{"compound": "zinc blende CSi", "system": "Zn_Si, charge q = 0, 2S = 2", "method": "PBEsol (partly with r²SCAN force constants) + T-matrix and Boltzmann transport", "remark": "the same calculation in r2SCAN missed its lab check; leaves out scattering by the defect's spin or reorientation; may not be converged in the phonon mesh; rough, as its spin state depends on the k-points", "lattice thermal conductivity at 300 K (1e17 defects/cm³) [W/(m K)]": 478, "lattice thermal conductivity at 300 K (1e18 defects/cm³) [W/(m K)]": 448, "lattice thermal conductivity at 300 K (1e19 defects/cm³) [W/(m K)]": 343, "lattice thermal conductivity at 300 K (1e20 defects/cm³) [W/(m K)]": 179}